Computed values

Calculations on an O atom (bonded to 3 Ga; 2.62 Å from the defect) at interstitial H (charge -1; as a hydroxyl; nearest metals Ga at 2.3 Å, Ga at 2.5 Å, Ga at 2.6 Å, Ga at 2.7 Å and Ga at 2.7 Å) in amorphous In-Ga oxide (In:Ga = 1:5) with r²SCAN (remark: not checked against measurements; a learned potential made the glass; metals trap two of the electrons, and in HSE06 such forms are almost never as stable as charge +1; includes a lasting rearrangement of the glass; without the cell's charged background, about 0.2 eV higher per unit of positive charge; with the core hole its sign may differ) yield an initial-state contribution to the O 1s binding energy shift from the average over O atoms in the defect-free film of 0.70 eV and an initial-state O 1s core-level binding energy shift relative to the same atom in the defect-free structure of -0.01 eV.
With r²SCAN, we obtain for an O atom (neighbours Zn at 1.89 Å (which has 4 O), Zn at 2.02 Å (4 O), Ga at 2.02 Å (5 O), Zn at 2.03 Å (4 O); 3.12 Å from the defect) at an O vacancy with one H 3.6 Å away (charge -1; as H on metal; the missing O was bonded to 4 Zn; the metals nearest to the vacant site are Zn at 1.6 Å, In at 1.6 Å, Zn at 1.9 Å, Zn at 3.3 Å and Zn at 3.5 Å) in amorphous mixed oxide of indium, gallium and zinc in the atomic proportions 1:3:6 (remark: not checked against measurements; a learned potential made the glass; metals trap two of the electrons, and in HSE06 such forms are almost never as stable as charge +1; without the cell's charged background, about 0.2 eV higher per unit of positive charge; with the core hole its sign may differ) an initial-state contribution to the O 1s binding energy shift from the average over O atoms in the defect-free film of -0.20 eV and an initial-state O 1s core-level binding energy shift relative to the same atom in the defect-free structure of -0.51 eV.
Calculations on an O atom (bonded to 2 Ga and 1 Zn; 2.91 Å from the defect) at an O vacancy holding two H (charge 0; as two H on metals; the missing O was bonded to 3 Ga; nearest metals Ga at 2.1 Å, Ga at 2.3 Å, Ga at 2.9 Å, Zn at 3.0 Å and Ga at 3.2 Å) in amorphous mixed oxide of indium, gallium and zinc in the atomic proportions 1:4:1 with r²SCAN (remark: not checked against measurements; a learned potential made the glass; includes a lasting rearrangement of the glass; with the core hole its sign may differ) yield an initial-state contribution to the O 1s binding energy shift from the average over O atoms in the defect-free film of 0.20 eV and an initial-state O 1s core-level binding energy shift relative to the same atom in the defect-free structure of -0.12 eV.
With r²SCAN, we obtain for an O atom (bonded to 4 Zn; 1.88 Å from the defect) at an O vacancy (charge +2; the missing O was bonded to 4 Zn; nearest metals Zn at 1.6 Å, Zn at 1.9 Å, Zn at 2.2 Å, Zn at 2.5 Å and Zn at 3.1 Å) in amorphous Ga-Zn oxide (Ga:Zn = 1:5) (remark: not checked against measurements; a learned potential made the glass; includes a lasting rearrangement of the glass; without the cell's charged background, about 0.2 eV higher per unit of positive charge; with the core hole its sign may differ) an initial-state contribution to the O 1s binding energy shift from the average over O atoms in the defect-free film of -0.07 eV and an initial-state O 1s core-level binding energy shift relative to the same atom in the defect-free structure of 0.35 eV.
Calculations on an O atom (bonded to 3 In; 2.46 Å from the defect) at interstitial H (charge -1; as a hydroxyl; nearest metals In at 2.5 Å, In at 2.5 Å, In at 2.8 Å, In at 3.0 Å and In at 3.3 Å) in amorphous In-Ga-O with In:Ga = 3:1 with r²SCAN (remark: not checked against measurements; a learned potential made the glass; it may ionize in a larger cell; metals trap two of the electrons, and in HSE06 such forms are almost never as stable as charge +1; includes a lasting rearrangement of the glass; without the cell's charged background, about 0.2 eV higher per unit of positive charge; with the core hole its sign may differ) yield an initial-state contribution to the O 1s binding energy shift from the average over O atoms in the defect-free film of -0.43 eV and an initial-state O 1s core-level binding energy shift relative to the same atom in the defect-free structure of -0.33 eV.
Calculations on an O atom (bonded to 3 Ga; 3.78 Å from the defect) at an O vacancy (charge +2; the missing O was bonded to 2 Ga and 1 Zn; nearest metals Ga at 2.0 Å, Ga at 2.1 Å, Zn at 2.5 Å, Ga at 3.6 Å and Zn at 3.7 Å) in amorphous Ga-Zn-O with Ga:Zn = 5:1 with r²SCAN (remark: not checked against measurements; a learned potential made the glass; without the cell's charged background, about 0.2 eV higher per unit of positive charge; with the core hole its sign may differ) yield an initial-state contribution to the O 1s binding energy shift from the average over O atoms in the defect-free film of 0.66 eV and an initial-state O 1s core-level binding energy shift relative to the same atom in the defect-free structure of 0.35 eV.
Calculations on an O atom (bonded to 2 Ga and 2 Zn; 3.04 Å from the defect) at interstitial H (charge +1; as a hydroxyl; nearest metals Zn at 2.4 Å, Ga at 2.7 Å, Zn at 2.8 Å, Ga at 2.8 Å and Zn at 2.9 Å) in low-density amorphous structure of InGaZnO₄ at 5.53 grams per cubic centimetre with r²SCAN (remark: not checked against measurements; a learned potential made the glass; without the cell's charged background, about 0.2 eV higher per unit of positive charge; with the core hole its sign may differ) yield an initial-state contribution to the O 1s binding energy shift from the average over O atoms in the defect-free film of 0.40 eV and an initial-state O 1s core-level binding energy shift relative to the same atom in the defect-free structure of -0.05 eV.
Calculations on an O atom (bonded to 1 In, 1 Ga and 1 Zn; to 2 In, 1 Ga and 1 Zn without the defect; 2.48 Å from the defect) at an O vacancy holding two H (charge 0; as two H on metals; the missing O was bonded to 4 In; nearest metals In at 2.1 Å, In at 2.2 Å, In at 2.3 Å, In at 2.4 Å and Ga at 3.2 Å) in amorphous mixed oxide of indium, gallium and zinc in the atomic proportions 4:1:1 with r²SCAN (remark: not checked against measurements; a learned potential made the glass; with the core hole its sign may differ) yield an initial-state contribution to the O 1s binding energy shift from the average over O atoms in the defect-free film of -0.20 eV and an initial-state O 1s core-level binding energy shift relative to the same atom in the defect-free structure of -0.19 eV.